First-principles data

Formula & System & Functional & Remark & Result \\
\hline
slab of Si(001) with an otherwise unterminated 2×1 surface & band of the bend of GeH bonded to three Si (2 modes per cell) at the reacting site before the step H* + H* → H2(g) (at neighbouring atoms of two dimers in one row (Si-H and Ge-H)), 2.4 nm² cell & r2SCAN+rVV10 & not checked against measurements; this method's intensities are noisy on Si and Ge, and weak ones by twofold or more & infrared intensity per cell for polarization perpendicular to the surface 0.0 km/mol \\
amorphous SiO2 with 4.1 Si-CH3 per nm² & band of the Si-C stretch of CH3 bonded to Si (mixed with the motion of the slab's own bonds; 4 modes per cell), 1.5 nm² cell & DFT-PBEsol & not checked against measurements; one small patch, and a learned potential made the glass; less sure, as it couples to atoms that were held; rough, from few k-points & IR intensity per cell summed over both in-plane directions 240 km/mol \\
amorphous Si3N4 with 4.3 NH2 and 4.3 NH per nm² & band of the antisymmetric N-H stretch of weakly hydrogen-bonded NH2 bonded to Si (mixed with the symmetric N-H stretch of hydrogen-bonded NH2 bonded to Si; one mode per cell), 1.2 nm² cell & r2SCAN+rVV10 & not checked against measurements; one small patch, and a learned potential made the glass & infrared intensity per cell for polarization perpendicular to the surface 2.0 km/mol \\